With r2SCAN+rVV10, we obtain for P63/mmc Zr(0001) on Pbcn CaNb2O6(100), fit 2 (remark: this method failed a lab check: work of separation) an interface separation energy of 0.858 J/m². Calculations on Si₂CN₄(100)/ZnP₂(001) with r2SCAN+rVV10 with HSE06 band edges yield a valence band lineup (Si₂CN₄ measured from ZnP₂) of -1.41 eV and a conduction band lineup (Si₂CN₄ measured from ZnP₂) of 2.24 eV. Calculations on a CdCN₂(01-12)/BaSnO₃(110) junction with r2SCAN+rVV10 yield an interface separation energy of 0.964 J/m², a shortest nearest-neighbor distance across the interface of 2.20 angstrom and an interface dipole barrier of 0.00187 eV. With r2SCAN+rVV10, we obtain for the 2D heterostructure InOBr/GaGeTe an Eb of 10.8 meV/Å², an interlayer spacing of 3.65 angstrom and an interfacial dipole step ΔV of 0.0711 eV. Calculations on a BaAg₅(0001)/NiSi(001) junction with r2SCAN+rVV10 yield an interface separation energy of 2.35 J/m², a shortest nearest-neighbor distance across the interface of 2.44 angstrom and a ΔΦ (BaAg₅ relative to NiSi) of -0.521 eV. With r2SCAN+rVV10, we obtain for an YPt₂(110)/TiC(100) junction an interface separation energy of 2.60 J/m², a shortest nearest-neighbor distance across the interface of 2.05 angstrom and a ΔΦ (YPt₂ relative to TiC) of -0.219 eV. Calculations on a TiSe(10-10)/NaF(100) junction with r2SCAN+rVV10 (remark: this method failed a lab check: work of separation) yield an interface separation energy of 0.192 J/m². Calculations on an YPt₂(100)/Pd₃Te₂(010) junction with r2SCAN+rVV10 yield an interface separation energy of 3.06 J/m², a shortest nearest-neighbor distance across the interface of 2.66 angstrom and a ΔΦ (YPt₂ relative to Pd₃Te₂) of -2.12 eV.